Fe6Ga2C (P4/mmm) / r2SCAN / net spin moment 0.61 Bohr magnetons per atom
Ba16BiAl31O64 (P1) / r2SCAN / net spin moment 0.00 Bohr magnetons per atom
Sr<sub>3</sub>In<sub>4</sub>Pb (Cmcm) / PBEsol / net spin moment 0.00 Bohr magnetons per atom
La<sub>4</sub>AsTe<sub>7</sub> (P-4m2) / r²SCAN+rVV10 / net spin moment 0.00 Bohr magnetons per atom
Y<sub>2</sub>Nb<sub>2</sub>C<sub>3</sub> (C2/m) / r2SCAN / net spin moment 0.00 Bohr magnetons per atom
PdV<sub>2</sub>O<sub>6</sub> (P-1) / r2SCAN / net spin moment 0.00 Bohr magnetons per atom
InSbSe (Pnma) / rev-vdW-DF2 / net spin moment 0.00 Bohr magnetons per atom
ZrSn(BO<sub>3</sub>)<sub>2</sub> (R-3) / HSE06 / net spin moment 0.00 Bohr magnetons per atom
SrCu<sub>2</sub>GeS<sub>4</sub> (P3<sub>1</sub>21) / HSE06 / net spin moment 0.00 Bohr magnetons per atom
KAgMg<sub>2</sub>F<sub>6</sub> (P4/mmm) / r2SCAN / net spin moment 0.00 Bohr magnetons per atom
Ca3HgCo16O32 (P1) / r²SCAN+U (remark: the magnetic order is undecided) / net spin moment 0.00 Bohr magnetons per atom
Zn2SiO4-III (Pnma) / r2SCAN / net spin moment 0.00 Bohr magnetons per atom
Bi<sub>2</sub>Te<sub>2</sub>O<sub>7</sub> (C2/m) / r2SCAN / net spin moment 0.00 Bohr magnetons per atom
CsScSe2 (R-3m) / r²SCAN+rVV10 / net spin moment 0.00 Bohr magnetons per atom
WAl<sub>12</sub> (Im-3) / revTPSS / net spin moment 0.00 Bohr magnetons per atom
9R-barium manganite / r2SCAN / net spin moment 0.00 Bohr magnetons per atom